## surface-hydroxylated m-HfO2(-111) (2.3 OH_t and 2.3 OH_br per nm²), surface Hf atom (bonded to 7 O, and to F of the adsorbate; 1.9 Å below the adsorbate-free surface's top heavy atom) beside intact adsorbed WF6, adsorbed at an areal density of 0.76/nm²
r2SCAN on r2SCAN+rVV10 geometries results
Bader charge of Hf (ground state): 2.68 e
Bader charge of Hf (with the core hole, counting its charge): 2.84 e